Calculated properties

Compound; Space group; System; Theory; Remark; Result
monoclinic ZrO2; -; V_O–Sr_Zr, in its lowest form at each charge; r²SCAN; not checked against measurements; "relaxation volume of the defect with charge 0 8.0 Å³; rate of change of formation energy with (001) in-plane biaxial tensile strain at charge 0 -138 meV/%; formation energy change per unit tensile strain under [100] uniaxial stress, defect charge 0 -33 meV/%"
NbC; Fm-3m; B trapped at a vacancy of C, B next to 6 Nb; r²SCAN; rough, from a coarse k-mesh; relaxation volume ΔV_rel 2.0 Å³
bixbyite In2O3; No. 206; Zr_In–Zn_In, in its lowest form at each charge; HSE06; not checked against measurements; "relaxation volume for q = +1, EF at the VBM -3.1 Å³; V_rel (q = +1, EF = CBM) 2.9 Å³"
beta-Ga2O3; No. 12; N_O–Hf_Ga, in its lowest form at each charge; r²SCAN; "the pair may not be bound; not checked against measurements"; "relaxation volume for q = +2, EF at the VBM 10.6 Å³; V_rel (q = +2, EF = CBM) 25.0 Å³; strain derivative of the defect formation energy, dE_f/dε, for biaxial tension in the (001) plane, q = +2, EF at the VBM -328 meV/%; formation energy strain slope, uniaxial tension ∥ [100], q = +2, EF − E_VBM = 0 -124 meV/%"
fluorite CaF2; -; V_Ca–Ga_Ca, in the lowest form on its migration path; r²SCAN; "a rival form or path lies close; not checked against measurements"; "relaxation volume for q = -1, EF at the VBM 8.1 Å³; V_rel (q = -1, EF = CBM) -2.6 Å³"
alpha-BeO; -; H_i–B_Be, in its lowest form at each charge; HSE06; not checked against measurements; "relaxation volume for q = -2, EF at the VBM 15.9 Å³; V_rel (q = -2, EF = CBM) -0.1 Å³; strain derivative of the defect formation energy, dE_f/dε, for biaxial tension in the (001) plane, q = -2, EF at the VBM -539 meV/%; strain sensitivity of the defect formation energy under [100] uniaxial tensile stress, signed minimum over orientations (q = -2, Fermi level at VBM) -255 meV/%; upper limit over orientations of the formation energy vs. tensile strain slope, uniaxial stress along [100], charge -2, Fermi energy at the valence band edge -145 meV/%"
α-Al2O3; No. 167; Ge_Al–Ge_Al, in its lowest form at each charge; r²SCAN; not checked against measurements; "relaxation volume of the defect with charge 0 13.1 Å³; rate of change of formation energy with (001) in-plane biaxial tensile strain at charge 0 -386 meV/%; formation energy change per unit tensile strain under [100] uniaxial stress, defect charge 0 -136 meV/%"
cubic Sc2O3; No. 206; V_O–F_O, in the lowest form on its migration path; HSE06; "the pair may not be bound; a rival form or path lies close; not checked against measurements"; "relaxation volume for q = +3, EF at the VBM 5.2 Å³; V_rel (q = +3, EF = CBM) 9.1 Å³"
rhombohedral LaAlO3; R-3c; Si on Al's site next to a vacancy of La, in its lowest form at each charge; HSEsol; "rough, as the host's stress is far from linear; not checked against measurements"; "relaxation volume for q = -2, EF at the VBM -6.5 Å³; V_rel (q = -2, EF = CBM) -2.9 Å³; strain derivative of the defect formation energy, dE_f/dε, for biaxial tension in the (001) plane, q = -2, EF at the VBM 206 meV/%; formation energy strain slope, uniaxial tension ∥ [100], q = -2, EF − E_VBM = 0 38 meV/%"
Ge; -; V_Ge–S_Ge, in its lowest form at each charge; r²SCAN; -; "relaxation volume for q = -1, EF at the VBM -16.4 Å³; V_rel (q = -1, EF = CBM) -23.9 Å³; min. slope of formation energy vs. (001) biaxial tensile strain across orientational variants of the defect, q = -1, EF = VBM 75 meV/%; maximum dE_f/dε over defect orientations for biaxial tensile strain in the (001) plane, q = -1, EF at the VBM 138 meV/%; strain sensitivity of the defect formation energy under [110] uniaxial tensile stress, signed minimum over orientations (q = -1, Fermi level at VBM) 8 meV/%; upper limit over orientations of the formation energy vs. tensile strain slope, uniaxial stress along [110], charge -1, Fermi energy at the valence band edge 127 meV/%"
monoclinic HfO2; -; W_Hf–Al_Hf, in its lowest form at each charge; DD-r²SCAN; not checked against measurements; "relaxation volume for q = -1, EF at the VBM -5.9 Å³; V_rel (q = -1, EF = CBM) -7.1 Å³"
bixbyite Y2O3; -; Ge_Y–Al_Y, in its lowest form at each charge; DD-r²SCAN; not checked against measurements; "relaxation volume for q = +1, EF at the VBM -24.1 Å³; V_rel (q = +1, EF = CBM) -19.4 Å³; min. slope of formation energy vs. (001) biaxial tensile strain across orientational variants of the defect, q = +1, EF = VBM 175 meV/%; maximum dE_f/dε over defect orientations for biaxial tensile strain in the (001) plane, q = +1, EF at the VBM 334 meV/%; strain sensitivity of the defect formation energy under [110] uniaxial tensile stress, signed minimum over orientations (q = +1, Fermi level at VBM) 32 meV/%; upper limit over orientations of the formation energy vs. tensile strain slope, uniaxial stress along [110], charge +1, Fermi energy at the valence band edge 189 meV/%"
GaAs; -; Te_As–C_As, in its lowest form at each charge; DD-r²SCAN; -; "relaxation volume of the defect with charge 0 -14.6 Å³; lowest (most negative or least positive) strain derivative of the formation energy among defect orientations, (001) biaxial tension, q = 0 70 meV/%; maximum dE_f/dε over defect orientations for biaxial tensile strain in the (001) plane, charge state 0 82 meV/%; minimum ∂E_form/∂ε over orientations, uniaxial tension along [110] with lateral relaxation, charge state 0 27 meV/%; strain derivative of the defect formation energy for uniaxial stress along [110] (tensile strain positive), charge state 0, maximum over defect orientations 42 meV/%"
cubic BN; -; V_B–Ti_B, in the lowest form on its migration path; r²SCAN; not checked against measurements; "relaxation volume for q = -2, EF at the VBM 11.8 Å³; V_rel (q = -2, EF = CBM) 10.7 Å³"
CdTe; -; V_Cd–Cl_Te, in its lowest form at each charge; HSE06; not checked against measurements; "relaxation volume for q = -1, EF at the VBM -28.2 Å³; V_rel (q = -1, EF = CBM) -41.9 Å³; strain derivative of the defect formation energy, dE_f/dε, for biaxial tension in the (001) plane, q = -1, EF at the VBM 49 meV/%; strain sensitivity of the defect formation energy under [110] uniaxial tensile stress, signed minimum over orientations (q = -1, Fermi level at VBM) 16 meV/%; upper limit over orientations of the formation energy vs. tensile strain slope, uniaxial stress along [110], charge -1, Fermi energy at the valence band edge 33 meV/%"
MgO; -; V_Mg–Al_Mg, in its lowest form at each charge; DD-r²SCAN; not checked against measurements; relaxation volume of the defect with charge 0 -2.4 Å³
RhAl; Pm-3m; Rh migration by the vacancy mechanism, self-diffusion; r²SCAN; -; "defect-induced volume change upon relaxation, lowest-energy state -4.2 Å³; transition-state relaxation volume 2.3 Å³"
Si; -; Cl_i–Bi_Si, in its lowest form at each charge; DD-r²SCAN; -; "relaxation volume of the defect with charge 0 33.2 Å³; lowest (most negative or least positive) strain derivative of the formation energy among defect orientations, (001) biaxial tension, q = 0 -270 meV/%; maximum dE_f/dε over defect orientations for biaxial tensile strain in the (001) plane, charge state 0 -237 meV/%; minimum ∂E_form/∂ε over orientations, uniaxial tension along [110] with lateral relaxation, charge state 0 -179 meV/%; strain derivative of the defect formation energy for uniaxial stress along [110] (tensile strain positive), charge state 0, maximum over defect orientations -66 meV/%"
Ni2Si; No. 62; S at a vacancy trap on the Ni sublattice, the lowest of the inequivalent Ni sites, S next to 8 Ni, one Si atom moved from its own site to a site of Ni; r²SCAN; rough, from a coarse k-mesh; relaxation volume ΔV_rel 5.0 Å³
GaSb; -; Sb_Ga defect, in its lowest form at each charge; r²SCAN; not checked against measurements; "relaxation volume for q = +2, EF at the VBM 21.8 Å³; V_rel (q = +2, EF = CBM) 67.0 Å³; strain derivative of the defect formation energy, dE_f/dε, for biaxial tension in the (001) plane, q = +2, EF at the VBM -84 meV/%; formation energy strain slope, uniaxial tension ∥ [110], q = +2, EF − E_VBM = 0 -41 meV/%"
NiSi; No. 62; Br_i defect, most stable site, Br takes a site of Si and pushes that atom out, Br next to 6 Ni and 3 Si, one Si atom moved from its own site to a site of Ni, host Ni displaced off the lattice sites; r²SCAN; rough, from a coarse k-mesh; relaxation volume ΔV_rel 27.7 Å³
wurtzite AlN; P63mc; Ca on Al's site next to Zn on Al's site, in its lowest form at each charge; HSE06; "the spin is unsure; not checked against measurements"; "relaxation volume for q = +1, EF at the VBM 15.9 Å³; V_rel (q = +1, EF = CBM) 22.9 Å³; strain derivative of the defect formation energy, dE_f/dε, for biaxial tension in the (001) plane, q = +1, EF at the VBM -286 meV/%; strain sensitivity of the defect formation energy under [100] uniaxial tensile stress, signed minimum over orientations (q = +1, Fermi level at VBM) -102 meV/%; upper limit over orientations of the formation energy vs. tensile strain slope, uniaxial stress along [100], charge +1, Fermi energy at the valence band edge -100 meV/%"
RhSi; Pnma; I trapped at a vacancy of Rh, I next to 5 Rh and 5 Si, one Si atom moved from its own site to a site of Rh; r²SCAN; rough, from a coarse k-mesh; relaxation volume ΔV_rel 15.5 Å³
anatase (TiO2); -; N_i defect, in the lowest form on its migration path; PBEsol; not checked against measurements; "relaxation volume for q = -1, EF at the VBM 3.0 Å³; V_rel (q = -1, EF = CBM) 4.2 Å³"